Computed values

Calculations on HfVInC (space group No. 164) with r²SCAN yield a basal-plane ρe-ph at room temperature of 33.62 μΩ cm, a phonon-limited resistivity along the c axis at room temperature of 334.8 μΩ cm, a λ of 1.074 and an electron mean free path (EMFP) at room temperature of 5.584 nm.
Calculations on dizirconium carbide (space group No. 162) with GGA-PBEsol (remark: doubtful) yield a basal-plane ρe-ph at room temperature of 173.4 μΩ cm, a phonon-limited resistivity along the c axis at room temperature of 197.2 μΩ cm, a λ of 1.394 and an electron mean free path (EMFP) at room temperature of 1.340 nm.
With r²SCAN, we obtain for Mo2AuC (space group No. 194) (on the lattice of Nb2AuC) a basal-plane ρe-ph at room temperature of 58.86 μΩ cm, a phonon-limited resistivity along the c axis at room temperature of 67.81 μΩ cm, a λ of 1.055 and an electron mean free path (EMFP) at room temperature of 2.139 nm.
Calculations on Hf2AgIn (space group No. 123) with r²SCAN yield a basal-plane ρe-ph at room temperature of 23.01 μΩ cm, a phonon-limited resistivity along the c axis at room temperature of 35.04 μΩ cm, a λ of 0.460 and an electron mean free path (EMFP) at room temperature of 5.776 nm.